First-principles data

| crystal | symmetry | system | theory | remark | largest spin moment on one atom [μB] | energy relative to the unstrained cell [meV/atom] | mean in-plane stress, positive in tension [GPa] |
|---|---|---|---|---|---|---|---|
| tetragonal Sr2TiMnO6 | P4/mmm | ε_biax = +0.8% in the (001) plane | DFT-PBE | not the ground state | 2.644 | 1.341 | 2.508 |